Calculated properties

A15 Nb$_3$Ir (under uniaxial strain of -1% in the [111] direction) was studied in PBEsol, where its theoretical energy band gap equals 0.00 eV. When unstrained Nb3Ir (A15, Pm-3n) is measured, the band gap is 0 eV (a metal, no gap).